Computed values

We ran PBEsol on a (10-10)-oriented surface of sudburyite (palladium antimonide) (space group P63/mmc) (10.6-Å-thick slab) and found that its D(E) averaged from about 0.2 eV below to about 0.2 eV above E_F is 0.586 states/eV per atom. When CaMnCoP2 (calcium manganese cobalt phosphide) (space group I-4m2) is calculated with rev-vdW-DF2, the D(E) averaged from about 0.2 eV below to about 0.2 eV above E_F is 0.427 states/eV per atom. When CoFe (space group Cmmm) is calculated with LDA, the D(E) averaged from about 0.2 eV below to about 0.2 eV above E_F is 1.114 states/eV per atom, the mean carrier speed at the Fermi energy is 3.179 10⁵ m/s, the spin polarization near the Fermi level is -54.00 % and the maximum spin magnetic moment on a single atom is 2.445 μB. Measurements on CoFe (ordered CsCl type, Pm-3m) find an ordered moment of 3.05 μB (for Fe, approximate). When the (001) surface of C49 TiSi2 (space group Cmcm) (5.4 Å film) is calculated with PBE, the D(E) averaged from about 0.2 eV below to about 0.2 eV above E_F is 0.516 states/eV per atom. We ran PBEsol on CaPd2Si2 (calcium palladium silicide) (space group I4/mmm) and found that its D(E) averaged from about 0.2 eV below to about 0.2 eV above E_F is 0.513 states/eV per atom. When a 2D sheet of TiSnSe4 (titanium tin selenide) (space group C2/m) (N = 2 layers) is calculated with PW91, the D(E) averaged from about 0.2 eV below to about 0.2 eV above E_F is 0.228 states/eV per atom. We ran PBEsol on the (100) surface of Mn2FeGe (space group Ama2) (6.2 Å film) (remark: doubtful) and found that its D(E) averaged from about 0.2 eV below to about 0.2 eV above E_F is 1.074 states/eV per atom, its spin polarization near the Fermi level is -14.08 % and its maximum spin magnetic moment on a single atom is 2.310 μB. When TaCu intermetallic (space group R-3m) is calculated with PBE, the D(E) averaged from about 0.2 eV below to about 0.2 eV above E_F is 0.758 states/eV per atom and the mean carrier speed at the Fermi energy is 5.450 10⁵ m/s. When the (110) surface of Heusler LuCu2In (space group Fm-3m) (9.3 Å film) is calculated with PBE+D3(BJ), the D(E) averaged from about 0.2 eV below to about 0.2 eV above E_F is 0.519 states/eV per atom. We ran PBEsol on a (100) film of CoNiSi4 (about 8 Å thick ({110} on the underlying cubic axes)) and found that its D(E) averaged from about 0.2 eV below to about 0.2 eV above E_F is 0.408 states/eV per atom. We ran r²SCAN+SOC on a (100)-oriented surface of Na3Sn intermetallic (space group I4/mmm) (9.6-Å-thick slab) and found that its D(E) averaged from about 0.2 eV below to about 0.2 eV above E_F is 0.536 states/eV per atom. When the (001) surface of rock-salt HfN (space group Fm-3m) (4.5 Å film) is calculated with r²SCAN+SOC, the D(E) averaged from about 0.2 eV below to about 0.2 eV above E_F is 0.463 states/eV per atom. When a (100)-oriented surface of Rh2Co4Ni intermetallic (space group Imm2) (3.9-Å-thick slab) is calculated with PBE, the D(E) averaged from about 0.2 eV below to about 0.2 eV above E_F is 1.467 states/eV per atom, the spin polarization near the Fermi level is -53.43 % and the maximum spin magnetic moment on a single atom is 1.986 μB. When CdAl2 intermetallic (space group Immm) is calculated with PBEsol, the D(E) averaged from about 0.2 eV below to about 0.2 eV above E_F is 0.406 states/eV per atom, the mean carrier speed at the Fermi energy is 12.57 10⁵ m/s, the G_H is 15.25 GPa, the Hill-averaged Young's modulus is 42.67 GPa, the polycrystalline Poisson's ratio ν (Hill average) is 0.399 and the longitudinal wave speed c_L in a polycrystal is 4.242 km s⁻¹. We ran LDA on the (110) surface of ZrTi2N3 (space group I4/mmm) (4.4 Å film) and found that its D(E) averaged from about 0.2 eV below to about 0.2 eV above E_F is 0.496 states/eV per atom. We ran PBE on a (010)-oriented surface of TaWO4 (tantalum tungsten oxide) (space group Cmmm) (3.6-Å-thick slab) and found that its D(E) averaged from about 0.2 eV below to about 0.2 eV above E_F is 0.474 states/eV per atom.